LDA gives SrCaAg2 [Fm-3m] a DOS near E<sub>F</sub> (about ±0.2 eV) of 0.726 states/eV per atom and a mean magnitude of the group velocity on the Fermi surface of 5.967 10⁵ m/s.
PBEsol+SOC predicts that TiNbAl<sub>6</sub> [C2/m] has a DOS near E<sub>F</sub> (about ±0.2 eV) of 0.335 states/eV per atom.